DFT results

Nb2O5 (space group Pmma) (+2% biaxial strain in the (001) plane) was studied in TASK, where its calculated E_gap equals 2.09 eV. In experiments on unstrained Nb2O5 (amorphous), the band gap is 3.4 eV.
Within LDA, CaCo2Pb2 (space group I4/mmm) is found to have a calculated E_gap of 0.00 eV.